DFT results

| formula | symmetry | case | method | remark | volume per atom [Å³ per atom] |
|---|---|---|---|---|---|
| Mg₂Ni₄AsP₃ | No. 38 | - | MACE-MPA-0 (machine-learned potential) | - | 14 |
| CdZnSeTe | No. 156 | biaxial ε_∥ = -1.5%, (0001) plane | hybrid DFT (HSE06) | - | 28 |
| Pd₃CuGa₂ | No. 123 | - | DFT (r2SCAN) | - | 14 |
| La₂ZnO₄ | No. 139 | - | DFT (r2SCAN) | - | 15 |
| SnZrSe3Te | P3m1 | - | rVV10 | - | 28 |
| MgNi3S4 | P-43m | - | optB88-vdW | - | 17 |
| N₂S₃O₂ | No. 15 | - | r²SCAN+D3(BJ)-ATM | - | 17 |
| Ge4STe3 | R-3m | - | PET-OMAD-S (machine-learned potential) | - | 24 |
| Zn₂HfO₄ | No. 227 | - | PET-MAD-S 1.6 (machine-learned potential) | - | 12 |
| In2Ga3P2As3 | Imm2 | - | optPBE-vdW | - | 25 |
| SbNO | No. 24 | - | DFT-LDA | doubtful: it relaxed to a cell whose proportions differ from the given one's by over 8% | 19 |
| NiAu₃ | No. 123 | biaxial ε_∥ = -4.5%, (001) plane | hybrid DFT (HSE06) | - | 16 |